Simulation summary

With GGA-PBEsol, we obtain for a neutral B interstitial in Ni2B in Pnma (24-atom cell, Ni-rich) a defect formation enthalpy ΔH_f of 1.74 eV.
With r2SCAN+rVV10, we obtain for a neutral Sn vacancy in SnHgSe in #67 (24-atom host supercell, chemical potentials taken from the elemental phases) a defect formation enthalpy ΔH_f of 0.84 eV.
Calculations on a neutral Sc antisite on the Al site in ordered Sc0.5In0.25Al0.25N in #123 (32-atom host supercell, chemical potentials taken from the elemental phases) with r2SCAN+rVV10 (remark: doubtful: it includes the strain energy of another functional's geometry) yield a defect formation enthalpy ΔH_f of -2.29 eV.
Calculations on a neutral Co vacancy in Co3AuN in Pm-3m (35-atom cell, from the pure elements) with r²SCAN yield a defect formation enthalpy ΔH_f of 0.67 eV.
With TM, we obtain for a neutral Mg vacancy (site 4 of 7) in SnYMg14 in #38 (32-atom host supercell, chemical potentials taken from the elemental phases) (remark: doubtful: it includes the strain energy of another functional's geometry) a defect formation enthalpy ΔH_f of 1.17 eV.
With GGA-PBEsol, we obtain for a neutral Bi antisite on the Cd site (site 2 of 2) in BiCdSb in #1 (36-atom host supercell, chemical potentials taken from the elemental phases) a defect formation enthalpy ΔH_f of 0.00 eV.
Calculations on a neutral Ag-on-Zn antisite (site 1 of 2) in Ag12Zn3Ga in P4/mmm (32-atom cell, from the pure elements) with HSE (remark: doubtful: it includes the strain energy of another functional's geometry) yield a defect formation enthalpy ΔH_f of 0.15 eV.
Calculations on a neutral As vacancy (site 2 of 7) in Al3GaIn3As7 in #44 (28-atom host supercell, chemical potentials taken from the elemental phases) with r²SCAN (remark: doubtful: it includes the strain energy of another functional's geometry) yield a defect formation enthalpy ΔH_f of 4.13 eV.
With PET-OMat-S+D3(BJ) (machine-learned potential), we obtain for a neutral V vacancy in VCl3 in P-31m (24-atom cell, V-rich) a defect formation enthalpy ΔH_f of 3.22 eV.
With GGA-PBEsol, we obtain for a neutral In vacancy in InIrY2 in #123 (32-atom host supercell, chemical potentials taken from the elemental phases) a defect formation enthalpy ΔH_f of 1.56 eV.
With HSE, we obtain for a neutral Ti antisite on the Mo site (next to 8 Mo) in Mo5Ta2Ti in #139 (32-atom host supercell, chemical potentials taken from the elemental phases) (remark: doubtful: it includes the strain energy of another functional's geometry) a defect formation enthalpy ΔH_f of 0.28 eV.
With r²SCAN, we obtain for a neutral Ga antisite on the Sc site in Ga6ScY2 in #162 (54-atom host supercell, chemical potentials taken from the elemental phases) (remark: doubtful: it includes the strain energy of another functional's geometry) a defect formation enthalpy ΔH_f of 3.04 eV.
Calculations on a neutral native Mg interstitial in Mg4As3 in #220 (supercell of 56 atoms, under magnesium-rich conditions) with optB88-vdW (remark: doubtful: it includes the strain energy of another functional's geometry) yield a defect formation enthalpy ΔH_f of 0.62 eV.
With r2SCAN+D3(BJ), we obtain for a neutral Tl vacancy in TlRbS in #12 (36-atom host supercell, chemical potentials taken from the elemental phases) a defect formation enthalpy ΔH_f of 1.35 eV.
Calculations on the neutral H interstitial in In2NP in #156 (32-atom host supercell, chemical potentials taken from the elemental phases) with r2SCAN+D3(BJ)-ATM+SOC (remark: doubtful: it includes the strain energy of another functional's geometry) yield a defect formation enthalpy ΔH_f of -0.10 eV.
Calculations on a neutral Fe antisite on the Zn site in ZnFe2MnN in #123 (30-atom host supercell, chemical potentials taken from the elemental phases) with MACE-MPA-0 (machine-learned potential) yield a defect formation enthalpy ΔH_f of 0.59 eV.